Calculated properties

crystal  theory  minimum interfacial distance [Å]
cubic C (111)/hexagonal ZnO (0001)B, fit 2  r2SCAN+rVV10  1.42